1. K2CrS2 (space group Ibam): r²SCAN+rVV10 magnetic moment 0.00 μB per atom
2. LiMoCl₄ (space group P2/c, monoclinic): r²SCAN+rVV10 magnetic moment 0.00 μB per atom
3. RbK2AuSi4 (space group P-4m2): r²SCAN+rVV10 magnetic moment 0.00 μB per atom
4. Sr₂ScO₄ (space group I4/mmm, tetragonal): GGA-PBE magnetic moment 0.14 μB per atom
5. Ce₇O₁₂ (space group R3̄, rhombohedral): r²SCAN magnetic moment 0.21 μB per atom
6. H3BOF4 (space group R3): GGA-PBE magnetic moment 0.00 μB per atom
7. TaSiAs (space group P4/nmm, tetragonal): r²SCAN+rVV10 magnetic moment 0.00 μB per atom
8. Ag₂HgO₂ (space group C2/c, monoclinic): HSE magnetic moment 0.00 μB per atom
9. CaMgAgAu (space group F4̄3m, cubic): r²SCAN magnetic moment 0.00 μB per atom
10. Na₂Tl₃Te₃ (space group I4̄2m, tetragonal): r²SCAN magnetic moment 0.00 μB per atom
11. RbRhIrF6 (space group Pmmm): r²SCAN magnetic moment 0.00 μB per atom
12. AgPS (space group I4̄, tetragonal): r²SCANh magnetic moment 0.00 μB per atom
13. Pd6In2B (space group Fm-3m): r²SCAN magnetic moment 0.00 μB per atom
14. NaSn₂As₂ (space group R3̄m, rhombohedral): rev-vdW-DF2 magnetic moment 0.00 μB per atom
15. TlPd2S3 (space group P-3m1): GGA-PBE magnetic moment 0.00 μB per atom
16. K₂CoPdF₆ (space group R32, rhombohedral): r²SCAN+U magnetic moment 0.00 μB per atom